First-principles data

Task: estimate the r²SCAN result for Co5Si (P4/mmm).
Answer: unscreened free-electron (Drude) plasma energy 5.61 eV, minimum unscreened ħω_p over polarizations 5.17 eV, position of the lowest plasmon resonance 18.52 eV, plasmonic quality factor −ε$_{1}$/ε$_{2}$ at 633 nm 0.20, solar absorptance at zero transmittance 36 % and visible light transmittance of a 10 nm film 22 %

Q: What does r²SCAN give for SrMg (Pm-3m)?
A: The unscreened free-electron (Drude) plasma energy is 4.71 eV, the position of the lowest plasmon resonance is 8.16 eV, the plasmonic quality factor −ε$_{1}$/ε$_{2}$ at 633 nm is 0.32, the solar absorptance at zero transmittance is 35 %, the visible light transmittance of a 10 nm film is 37 % and the ⟨ε$_{2}$^inter⟩ (800–2500 nm) is 16.

Task: estimate the r²SCAN result for La$_{2}$Ag$_{3}$Au$_{4}$ (Fmmm, #69).
Answer: unscreened free-electron (Drude) plasma energy 3.92 eV, minimum unscreened ħω_p over polarizations 3.73 eV, position of the lowest plasmon resonance 9.87 eV, plasmonic quality factor −ε$_{1}$/ε$_{2}$ at 633 nm 0.50, solar absorptance at zero transmittance 40 % and visible light transmittance of a 10 nm film 37 %

Task: estimate the r2SCAN+rVV10 result for Sr$_{3}$Ag$_{2}$Sb$_{3}$ (Cmcm, #63).
Answer: unscreened free-electron (Drude) plasma energy 1.87 eV, minimum unscreened ħω_p over polarizations 1.53 eV, position of the lowest plasmon resonance 12.27 eV, solar absorptance at zero transmittance 62 %, visible light transmittance of a 10 nm film 40 % and spectral width of the indefinite-permittivity range 0.09 eV

Task: estimate the r²SCAN result for MgRhIn$_{5}$ (P4/mmm, #123).
Answer: unscreened free-electron (Drude) plasma energy 6.13 eV, minimum unscreened ħω_p over polarizations 5.86 eV, position of the lowest plasmon resonance 11.80 eV, plasmonic quality factor −ε$_{1}$/ε$_{2}$ at 633 nm 0.81, solar absorptance at zero transmittance 25 % and visible light transmittance of a 10 nm film 17 %

Q: What does r²SCAN give for MgZrPt$_{6}$ (P4/mmm, #123)?
A: The unscreened free-electron (Drude) plasma energy is 4.54 eV, the minimum unscreened ħω_p over polarizations is 4.03 eV, the position of the lowest plasmon resonance is 21.24 eV, the solar absorptance at zero transmittance is 41 %, the visible light transmittance of a 10 nm film is 14 % and the spectral width of the indefinite-permittivity range is 0.00 eV.

Task: estimate the r²SCAN result for Sr2Cu6Al3 (R-3c).
Answer: unscreened free-electron (Drude) plasma energy 3.21 eV, minimum unscreened ħω_p over polarizations 2.88 eV, position of the lowest plasmon resonance 12.26 eV, plasmonic quality factor −ε$_{1}$/ε$_{2}$ at 633 nm 0.51, solar absorptance at zero transmittance 36 % and visible light transmittance of a 10 nm film 29 %

Task: estimate the r²SCAN result for Nb2Ru5GeB2 (P4/mbm).
Answer: unscreened free-electron (Drude) plasma energy 3.41 eV, minimum unscreened ħω_p over polarizations 1.56 eV, position of the lowest plasmon resonance 14.72 eV, solar absorptance at zero transmittance 46 %, visible light transmittance of a 10 nm film 14 % and spectral width of the indefinite-permittivity range 0.07 eV

Q: What does r²SCAN give for BaSr$_{2}$CaPt (P4/mmm, #123)?
A: The unscreened free-electron (Drude) plasma energy is 2.61 eV, the minimum unscreened ħω_p over polarizations is 2.46 eV, the position of the lowest plasmon resonance is 7.16 eV, the plasmonic quality factor −ε$_{1}$/ε$_{2}$ at 633 nm is 0.30, the solar absorptance at zero transmittance is 46 % and the visible light transmittance of a 10 nm film is 43 %.

Q: What does r²SCAN give for RhPt8 (I4/mmm)?
A: The unscreened free-electron (Drude) plasma energy is 7.34 eV, the minimum unscreened ħω_p over polarizations is 7.28 eV, the plasmonic quality factor −ε$_{1}$/ε$_{2}$ at 633 nm is 0.87, the solar absorptance at zero transmittance is 22 %, the visible light transmittance of a 10 nm film is 16 % and the spectral width of the indefinite-permittivity range is 0.00 eV.

Task: estimate the r²SCAN result for Sr$_{3}$Rh$_{2}$Zn$_{4}$ (C2/m, #12).
Answer: unscreened free-electron (Drude) plasma energy 4.29 eV, minimum unscreened ħω_p over polarizations 3.19 eV, position of the lowest plasmon resonance 6.04 eV, plasmonic quality factor −ε$_{1}$/ε$_{2}$ at 633 nm 0.28, solar absorptance at zero transmittance 40 % and visible light transmittance of a 10 nm film 32 %

Task: estimate the r²SCAN result for Ca$_{2}$Pt$_{2}$ZnAl (Ibam, #72).
Answer: unscreened free-electron (Drude) plasma energy 4.48 eV, minimum unscreened ħω_p over polarizations 2.22 eV, position of the lowest plasmon resonance 11.76 eV, plasmonic quality factor −ε$_{1}$/ε$_{2}$ at 633 nm 0.36, solar absorptance at zero transmittance 36 % and visible light transmittance of a 10 nm film 31 %

Task: estimate the r²SCAN result for YMg$_{5}$Rh (Cmcm, #63).
Answer: unscreened free-electron (Drude) plasma energy 4.07 eV, minimum unscreened ħω_p over polarizations 3.26 eV, position of the lowest plasmon resonance 11.60 eV, plasmonic quality factor −ε$_{1}$/ε$_{2}$ at 633 nm 0.73, solar absorptance at zero transmittance 28 % and visible light transmittance of a 10 nm film 27 %

Task: estimate the r²SCAN result for Lu$_{3}$GaSe$_{2}$ (Immm, #71).
Answer: unscreened free-electron (Drude) plasma energy 2.95 eV, minimum unscreened ħω_p over polarizations 2.46 eV, position of the lowest plasmon resonance 16.32 eV, solar absorptance at zero transmittance 57 %, visible light transmittance of a 10 nm film 42 % and spectral width of the indefinite-permittivity range 0.00 eV

Task: estimate the r²SCAN result for Pd$_{6}$PtBi (P4/mmm, #123).
Answer: unscreened free-electron (Drude) plasma energy 3.94 eV, plasmonic quality factor −ε$_{1}$/ε$_{2}$ at 633 nm 0.39, solar absorptance at zero transmittance 33 %, visible light transmittance of a 10 nm film 22 %, spectral width of the indefinite-permittivity range 0.00 eV and ⟨ε$_{2}$^inter⟩ (800–2500 nm) 61

Q: What does r²SCAN give for Zr2Fe3Co (R-3m)?
A: The unscreened free-electron (Drude) plasma energy is 3.70 eV, the minimum unscreened ħω_p over polarizations is 3.63 eV, the position of the lowest plasmon resonance is 17.36 eV, the plasmonic quality factor −ε$_{1}$/ε$_{2}$ at 633 nm is 0.03, the solar absorptance at zero transmittance is 41 % and the visible light transmittance of a 10 nm film is 18 %.

Task: estimate the r²SCAN result for YSc3Ag2 (Pmc21).
Answer: unscreened free-electron (Drude) plasma energy 1.66 eV, minimum unscreened ħω_p over polarizations 1.41 eV, position of the lowest plasmon resonance 12.05 eV, plasmonic quality factor −ε$_{1}$/ε$_{2}$ at 633 nm 0.20, solar absorptance at zero transmittance 45 % and visible light transmittance of a 10 nm film 33 %

Q: What does r²SCAN give for Zr$_{2}$Ni$_{2}$Rh (P4/mbm, #127)?
A: The unscreened free-electron (Drude) plasma energy is 3.82 eV, the minimum unscreened ħω_p over polarizations is 3.49 eV, the position of the lowest plasmon resonance is 10.21 eV, the plasmonic quality factor −ε$_{1}$/ε$_{2}$ at 633 nm is 0.10, the solar absorptance at zero transmittance is 40 % and the visible light transmittance of a 10 nm film is 25 %.

Q: What does r²SCAN give for MgCuSn$_{2}$P$_{4}$ (I$\bar{4}$, #82)?
A: The unscreened free-electron (Drude) plasma energy is 3.09 eV, the minimum unscreened ħω_p over polarizations is 2.97 eV, the position of the lowest plasmon resonance is 16.00 eV, the solar absorptance at zero transmittance is 66 %, the visible light transmittance of a 10 nm film is 50 % and the spectral width of the indefinite-permittivity range is 0.00 eV.

Task: estimate the r2SCAN+rVV10 result for Tm$_{3}$Sb (P4$_{2}$/n, #86).
Answer: unscreened free-electron (Drude) plasma energy 1.47 eV, minimum unscreened ħω_p over polarizations 1.17 eV, position of the lowest plasmon resonance 14.71 eV, plasmonic quality factor −ε$_{1}$/ε$_{2}$ at 633 nm 0.05, solar absorptance at zero transmittance 50 % and visible light transmittance of a 10 nm film 37 %

Task: estimate the r²SCAN result for BaPtSn3 (I4mm).
Answer: unscreened free-electron (Drude) plasma energy 4.24 eV, minimum unscreened ħω_p over polarizations 3.73 eV, position of the lowest plasmon resonance 11.93 eV, solar absorptance at zero transmittance 42 %, visible light transmittance of a 10 nm film 21 % and spectral width of the indefinite-permittivity range 0.00 eV

Task: estimate the r²SCAN result for RhPt$_{5}$Sn$_{2}$ (Pbam, #55).
Answer: unscreened free-electron (Drude) plasma energy 2.35 eV, position of the lowest plasmon resonance 22.48 eV, solar absorptance at zero transmittance 41 %, visible light transmittance of a 10 nm film 11 %, spectral width of the indefinite-permittivity range 0.00 eV and ⟨ε$_{2}$^inter⟩ (800–2500 nm) 24

Q: What does r²SCAN give for Pd12Bi3Te (P4/mmm)?
A: The unscreened free-electron (Drude) plasma energy is 3.03 eV, the minimum unscreened ħω_p over polarizations is 2.47 eV, the position of the lowest plasmon resonance is 13.47 eV, the plasmonic quality factor −ε$_{1}$/ε$_{2}$ at 633 nm is 0.18, the solar absorptance at zero transmittance is 39 % and the visible light transmittance of a 10 nm film is 16 %.

Task: estimate the r²SCAN result for Ag.
Answer: unscreened free-electron (Drude) plasma energy 9.33 eV, position of the lowest plasmon resonance 3.26 eV, onset of interband transitions 3.30 eV, transparency bandwidth above the plasmon resonance 0.05 eV, plasmonic quality factor −ε$_{1}$/ε$_{2}$ at 633 nm 15 and solar absorptance at zero transmittance 6 %
As measured, it has a plasma energy of 9.12 eV (Drude model).